Within rSCAN, Sn (Pm-3n, #223) is found to have a calculated band-gap energy of 0.00 eV. In experiments on Sn (α (gray tin)), the band gap is 0.0 eV.